First-principles data

Formula & Space group & Method & Permittivity at 633 nm (ε1) & Permittivity at 633 nm (ε2) \\
\hline
Ba3Au2Sn4 & C2/m & r²SCAN & 2.3 & 13 \\
SrCaPdAu & No. 216 & r²SCAN & -8.0 & 17 \\
TaNb$_2$As & No. 82 & r²SCAN & 2.4 & 26 \\
Sr$_2$Pd$_4$InSi$_3$ & No. 115 & r²SCAN & -11 & 15 \\